Simulation summary

- rs-AlN with 25 cation% Mg and 8.33 cation% Mo, stress-free, one quasi-random Al32Mg12Mo4N48 cell: r²SCAN+rVV10 (remark: not checked against measurements) a 4.138 Å
- N on S's site beside N on S's site in the same plane in free-standing monolayer 2H-WS2: rev-vdW-DF2 (remark: not checked against measurements) complex binding energy (neutral defects, positive means attraction) 0.29 eV
- silicon (100) surface, 2×1 dimer reconstruction, with one hydrogen atom on each dimer atom, reaction Si-H* + PH3 → Si-PH2* + H2, 1.18 nm² cell: r²SCAN+rVV10 P-Si distance of the bond formed in the reaction, in the product geometry 2.27 Å
- gaseous RhMe⁻, anion of: methylrhodium: ωB97M-V//ωB97X-D3(BJ) multiplicity of the electronic ground state 2
- wurtzite indium nitride, interstitial titanium (Tiᵢ): HSE06 + a hydrogenic model with r²SCAN's band mass (remark: an unsure finite-size correction; a lower state may be missing; less sure for a partly filled d or f shell; this method missed its lab check) (+4/+3) CTL above the VBM 0.59 eV, (+4/+3) CTL below the CBM 0.09 eV, (+3/+2) CTL above the VBM 0.63 eV, (+3/+2) CTL below the CBM 0.05 eV, (+2/+1) CTL above the VBM 0.66 eV, (+2/+1) CTL below the CBM 0.02 eV
- monoclinic zirconia (No. 14), fluorine-hydrogen pair (Fᵢ–Hᵢ), charge +1, spin 1/2, about C1 symmetry, nucleus: F with 2 O at 2.14 to 2.31 Å and 3 Zr at 2.25 to 2.47 Å, part of the defect, 2.14 Å from the atom with the most spin: hybrid DFT (HSE06) (remark: in a test radical the isotropic part was over 25% off the all-electron value) smallest-magnitude principal value of the ¹⁹F hyperfine tensor 161 MHz, principal value of A(¹⁹F) with the second-largest magnitude 166 MHz, largest-magnitude principal value of the ¹⁹F hyperfine tensor 615 MHz, core-electron contribution A_1c to the ¹⁹F Fermi contact term -103 MHz
- dissociation of BOC(CH₃)(CHC(CH₃)(O))* into acac* and B* on Ru(0001), acac: acetylacetonate: rev-vdW-DF2 d(B–O) at the transition state for the bond being cleaved 2.13 Å, ν_imag of the transition state (magnitude, slab frozen) 79 cm⁻¹, q_ads(TS), net Bader charge -0.52 e, ΔZPE‡ (forward) -0.02 eV
- monoclinic InGaZnO₄ (IGZO) (No. 10), zinc-zinc pair (Zn_Ga–Zn_Ga), Ga and Zn ordered in rows, charge +1, spin 3/2, about Cs symmetry, nucleus: O with 1 Ga at 1.92 Å and 2 Zn at 2.04 to 2.07 Å, 3.48 Å from the atom with the most spin, mean of 2 alike: hybrid DFT (HSE06) principal component of A(¹⁷O) with the smallest absolute value 20.8 MHz, ¹⁷O A-tensor eigenvalue of intermediate magnitude 21.0 MHz, ¹⁷O principal hyperfine coupling constant (largest in magnitude) -93.3 MHz, core contribution to the ¹⁷O Fermi contact term 32.9 MHz